{"formula": "Ge(100)-(2×1), with one F on each dimer atom", "case": "etch step (*Ge)2(*GeF)GeF + NH3(g) → (*Ge)2(*GeF)Ge(NH2) + HF(g) (NH3 replacing F), 1.28 nm² cell", "xc": "HSE06-D3(BJ)//r2SCAN+rVV10 with a ωB97M-V cluster correction", "remark": "r2SCAN+rVV10 missed its lab check on barriers; a lower path may exist", "reaction barrier measured from the adsorbed initial state [eV]": 0.38, "saddle-point energy relative to the separated-reactant asymptote [eV]": -0.36, "reverse barrier from an intermediate [eV]": 0.15, "maximum energy increase from any state to any later state along the reaction path, counting desorption [eV]": 0.96}
{"formula": "α-cristobalite SiO2(101), θ(F) = 4.9 nm⁻²", "case": "ligand transfer F* + SiF2Cl2 → Cl* + SiF3Cl, which hands Cl to a top Si atom (originally bonded to 3 O and 1 F), 1.63 nm² surface cell", "xc": "rev-vdW-DF2//r2SCAN+rVV10", "remark": "r2SCAN+rVV10 missed its lab check on barriers", "reaction barrier with respect to the adsorbed reactant [eV]": 1.92, "saddle-point energy relative to the separated reactants [eV]": 1.64, "reverse activation energy from the adsorbed products [eV]": 1.81, "highest overall barrier between any state and a later state, with the desorption step counted [eV]": 1.92}